Computed values

Crystal  Space group  Case  Method  Remark  Average volume per atom [Å³/atom]
CoCuAl  P3m1  -  EAM (force field)  doubtful: it relaxed to a cell whose proportions differ from the given one's by over 8%  13.1
GeSi2O6  C222, no. 21  +1.2% equibiaxial strain in (001)  CHGNet 0.3.0 (machine-learned potential)  -  15.0
ZrSSe  C2/m, no. 12  under uniaxial strain of +1.5% in the [010] direction  PET-OMat-S+D3(BJ) (machine-learned potential)  -  23.4
Sb2RuAlO6  C2/m, no. 12  at 6 GPa  PET-OMat-S (machine-learned potential)  -  11.7